Calculated properties

When the PtPb2 (100) surface (#140) is calculated with PET-MAD, the energy of the H2S dissociation transition state, optimised and evaluated with a machine-learned interatomic potential is -0.06 eV, the MLIP molecular adsorption energy of H2S (MLIP-relaxed structures) is -0.31 eV and the co-adsorption energy of neighbouring H2S fragments from a machine-learning interatomic potential at its own optimised geometries is -0.64 eV.